Simulation summary

- tetragonal Ba₂SrAlO (P4/mmm, No. 123): HSE06 calculated band gap 0.0 eV
- tetragonal Rb₂AgBr₇ (I4/mmm, No. 139): M06-SX mean electron effective mass 0.35 electron masses